Te at a substitutional site (Te_C) in cubic diamond (C) (defect charge of +2) was studied in DFT-HSE06 (remark: from a small supercell, whose images affect the defect strongly), where its distance between Te and its 4 nearest C neighbours equals 1.86 Å and its longitudinal force constant Φ_L(Te–C) for the 4 C atoms nearest to Te equals 35.9 eV/Å².